Calculated properties

PBEsol gives Ag self-diffusion in bulk fcc Ag (remark: the same calculation in r2SCAN missed its lab check) a migration barrier of the Ag vacancy of 0.72 eV and a migration barrier of the Ag self-interstitial of 0.09 eV.